Within PBEsol, an ultrathin sheet of SSeW (remark: doubtful) is found to have an E_vac − E_VBM of 5.13 eV.

rhombohedral AsSb3Se3Te3 [R3m] was studied in SevenNet-0+D3(BJ) (machine-learned potential), where its ΔEf equals -0.17 eV atom⁻¹.

Si5C3 [R3m] (at 2 GPa) was studied in PBE+D3(BJ), where its electronic density of states near the Fermi level (within about 0.2 eV) equals 0.289 states/eV per atom.

Within GFN1-xTB (tight binding), cubic NiSi2 (nickel disilicide) [Fm-3m] (biaxially strained by +1% in the (111) plane) is found to have a strain-induced change in total energy of 1.119 meV per atom and an average in-plane normal stress (+ tensile, − compressive) of 1.071 GPa.

An ultrathin sheet of HgSSe2V (in the unit cell of HgPSe2S) was studied in r²SCAN (remark: doubtful), where its reciprocal of the direction-averaged inverse hole effective mass equals 5.360 m₀.

Within PBEsol, monoclinic Nb2TaW3 [P2/m] is found to have a cell volume per atom of 16.5 A^3/atom.

Li2NbSe2 [P-4m2] (+1.6% biaxial strain in the (001) plane) was studied in r²SCAN, where its theoretical band gap equals 0.00 eV.

An ultrathin sheet of GeSb2Se4 was studied in PBE (remark: doubtful), where its electron work function equals 4.82 eV.

tetragonal S5SeZn6 [P-4m2] was studied in PBEsol, where its unit-cell edge length a equals 3.822 Å, its c equals 16.19 Å, its density ρ equals 4.434 g/cm3, its mean nearest-neighbor separation equals 2.332 Å, its shortest S nearest-neighbour distance equals 2.325 Å and its longest center-to-vertex distance in the S coordination polyhedron equals 2.326 Å.

trigonal ordered Al0.5In0.5GaO3 [P-3m1] (biaxially strained by +1% in the (0001) plane) was studied in GW (G₀W₀@PBE), where its theoretical band gap equals 3.73 eV.

Within PET-OMat-S+D3(BJ) (machine-learned potential), monoclinic In5LiTe8 [C2] is found to have a softest optical mode frequency at q = 0 (negative if unstable) of 20.09 cm-1.

Within PBEsol+SOC, monoclinic BInSb2 [Cm] is found to have an electronic density of states near the Fermi level (within about 0.2 eV) of 0.444 states/eV per atom.

Within r²SCAN, YLuRu6C4 [P6/mmm] (+2.25% biaxial strain in the (0001) plane) is found to have a unit-cell edge length a of 5.570 Å, a c of 5.735 Å, a density ρ of 9.894 g/cm3, a mean nearest-neighbor separation of 2.270 Å, a shortest Ru nearest-neighbour distance of 2.147 Å and a longest center-to-vertex distance in the Ru coordination polyhedron of 2.162 Å.

Within revTPSS, rhombohedral ordered InGa0.5Al0.5Se3 [R3] (remark: doubtful) is found to have an electronic density of states near the Fermi level (within about 0.2 eV) of 0.009 states/eV per atom.

Within r²SCAN, AlC2Ta3 MAX phase (biaxially strained by +2% in the (0001) plane) is found to have a theoretical band gap of 0.00 eV.

rhombohedral ordered Mg0.5Hg0.5Se0.5Te0.5 [R3m] was studied in PBEsol, where its single-crystal elastic constant C33 equals 60.97 GPa, its single-crystal elastic constant C44 equals 11.15 GPa, its isotropic Poisson ratio (VRH) equals 0.354, its longitudinal wave velocity of the polycrystalline aggregate equals 3.202 km/s, its transverse elastic wave velocity in the polycrystal equals 1.523 km/s and its elastic Debye temperature θD equals 163.3 K.